| crystal | system | functional | remark | ground-state intrinsic atomic orbital charge q_IAO of O [e] |
|---|---|---|---|---|
| non-crystalline SiO2 on the (-201) plane of beta-phase Ga2O3 | O atom (bonded to 2 Si at 1.61 to 1.63 Å with an angle of 170°; 1.4 Å into the amorphous SiO2 from the interface) in a stack | HSE06 hybrid DFT | one small model of the interface | -0.90 |
| 1L WS2 covered by amorphous HfO2 | O atom (bonded to 1 H at 0.97 Å and 3 Hf at 2.42 to 2.49 Å; 1.8 Å into the amorphous HfO2 from the interface) in a stack | HSE06 on HSE06+D3(BJ) geometries | one small model of the interface | -0.85 |
| a-Al2O3 on a-InGaZnO4 | O atom (bonded to 1 Ga at 1.83 Å, 1 Zn at 2.04 Å and 1 In at 2.09 Å; 4.9 Å into the amorphous InGaZnO4 from the interface) in a stack | HSE06 hybrid DFT | one small model of the interface | -0.96 |
| HfO2/SiO2 on Si(001) (model 2) | O atom (bonded to 4 Hf at 2.13 to 2.44 Å; 0.8 Å into the amorphous HfO2 from the SiO2/HfO2 interface nearest the channel's upper face) in a stack | HSE06 hybrid DFT | one small model of the interface | -0.80 |
| SiO2 on Si(001) under 1.5% biaxial tension | O atom (bonded to 2 Si at 1.61 to 1.62 Å with an angle of 156°; 3.7 Å from the defect's centre; 2.1 Å into the amorphous SiO2 from the interface) at a Si dangling bond (backed by three Si) (charge 0; spin moment 1 μB; 0.9 Å into the Si from the interface) in a stack | HSE06 hybrid DFT | one small model of the interface | -0.92 |
| m-HfO2(001)/a-SiO2 heterostructure | O atom (bonded to 1 Si at 1.65 Å and 2 Hf at 2.09 to 2.12 Å; 2.4 Å from the defect's centre; 0.2 Å into the monoclinic HfO2 from the interface) at an O vacancy (charge 0; 2.6 Å into the monoclinic HfO2 from the interface) in a stack | HSE06 hybrid DFT | one small model of the interface | -0.82 |
| a-Al2O3 on a-In3GaZn2O8 | O atom (bonded to 1 H at 0.98 Å, 1 Zn at 1.95 Å and 1 In at 2.16 Å; bonded to the added H; 4.1 Å into the amorphous In3GaZn2O8 from the interface) at an O vacancy with added 2 H (charge +2; 6.0 Å into the amorphous In3GaZn2O8 from the interface) in a stack | HSE06 hybrid DFT | one small model of the interface; includes a wider rearrangement of the stack; the passivant doesn't stay bonded at the defect | -0.87 |
| 1L MoS2 covered by amorphous HfO2 | O atom (bonded to 3 Hf at 2.05 to 2.29 Å; 6.2 Å into the amorphous HfO2 from the interface) in a stack | HSE06 on HSE06+D3(BJ) geometries | one small model of the interface | -0.80 |
| a-SiO2 on a-InGaZnO4 | O atom (bonded to 3 Si at 1.76 to 1.81 Å; 4.7 Å from the defect's centre; 5.7 Å into the amorphous SiO2 from the interface) at an O vacancy (charge +2; 3.0 Å into the amorphous SiO2 from the interface) in a stack | HSE06 hybrid DFT | one small model of the interface; includes a wider rearrangement of the stack; atoms move off their sites | -0.84 |
| GaN with SiO2 films on its polar faces | O atom (bonded to 2 Si at 1.63 to 1.65 Å with an angle of 140°; 3.2 Å from the defect's centre; 2.3 Å into the amorphous SiO2 from the interface at the Ga face (0001) of GaN) at an O vacancy (charge 0; 4.4 Å into the amorphous SiO2 from the interface at the Ga face (0001) of GaN) in a stack | HSE06 hybrid DFT | one small model of the interface | -0.91 |
| Hf0.5Zr0.5O2/SiO2 on a (001)-oriented silicon substrate | O atom (bonded to 2 Hf at 2.02 to 2.11 Å and 1 Zr at 2.12 Å; 0.6 Å into the amorphous Hf0.5Zr0.5O2 from the SiO2/Hf0.5Zr0.5O2 interface nearest the channel's upper face) in a stack | HSE06 hybrid DFT | one small model of the interface | -0.75 |
| Al2O3/SiO2 on a (001)-oriented silicon substrate | O atom (bonded to 1 Si at 1.65 Å and 2 Al at 1.84 to 1.94 Å; 0.7 Å into the amorphous SiO2 from the SiO2/Al2O3 interface nearest the channel's upper face) in a stack | HSE06 hybrid DFT | one small model of the interface | -0.89 |
| SiO2 on 4H-SiC(1-100) | O atom (bonded to 1 H at 0.98 Å and 1 Si at 1.61 Å with an angle of 109°; bonded to the added H; 1.3 Å into the amorphous SiO2 from the interface) at interstitial H (charge -1; 0.6 Å into the amorphous SiO2 from the interface) in a stack | HSE06 hybrid DFT | one small model of the interface; the H stays a proton, with its electrons on the stack's own atoms | -0.84 |
| 1L MoS2 covered by amorphous Al2O3 | O atom (bonded to 3 Al at 1.72 to 1.82 Å; 2.4 Å from the defect's centre; 2.6 Å into the amorphous Al2O3 from the interface) at an O dangling bond (backed by one Al) (charge -1; 1.3 Å into the amorphous Al2O3 from the interface) in a stack | HSE06 on HSE06+D3(BJ) geometries | one small model of the interface | -0.93 |
| a-HfO2 on a-In3GaZn2O8 | O atom (bonded to 1 Ga at 1.91 Å, 1 Hf at 2.09 Å and 2 In at 2.16 to 2.33 Å; 2.2 Å from the defect's centre; 1.1 Å into the amorphous In3GaZn2O8 from the interface) at an O vacancy (charge +2; 1.6 Å into the amorphous In3GaZn2O8 from the interface) in a stack | HSE06 hybrid DFT | one small model of the interface; includes a wider rearrangement of the stack | -0.79 |
| amorphous SiO2 on monolayer MoS2 | O atom (bonded to 2 Si at 1.63 to 1.64 Å with an angle of 118°; 1.8 Å into the amorphous SiO2 from the interface) in a stack | HSE06 on HSE06+D3(BJ) geometries | one small model of the interface | -0.93 |
| a-Al2O3 on a-SiO2 | O atom (bonded to 3 Al at 1.75 to 1.88 Å; 4.2 Å from the defect's centre; 5.3 Å into the amorphous Al2O3 from the interface) at interstitial H (charge +1; 5.1 Å into the amorphous Al2O3 from the interface) in a stack | HSE06 hybrid DFT | one small model of the interface; includes a wider rearrangement of the stack | -0.87 |
| a-Al2O3 on a-Si3N4 | O atom (bonded to 2 Si at 1.70 to 1.78 Å and 1 Al at 1.98 Å; 0.7 Å into the amorphous Si3N4 from the interface) in a stack | HSE06 hybrid DFT | one small model of the interface | -0.83 |
| amorphous HfO2 on amorphous InGa3Zn2O8 | O atom (bonded to 1 Zn at 2.06 Å and 3 Hf at 2.15 to 2.20 Å; 4.7 Å from the defect's centre; 2.6 Å into the amorphous HfO2 from the interface) at an O vacancy (charge +2; 5.8 Å into the amorphous HfO2 from the interface) in a stack | HSE06 hybrid DFT | one small model of the interface | -0.88 |
| HfO2 on Si(001) | O atom (bonded to 2 Si at 1.64 Å with an angle of 157°; 1.6 Å from the defect's centre; 0.2 Å into the Si from the interface) at a Si dangling bond (backed by two Si and one O) (charge 0; spin moment 1 μB; 0.6 Å into the Si from the interface) in a stack | HSE06 hybrid DFT | one small model of the interface | -0.90 |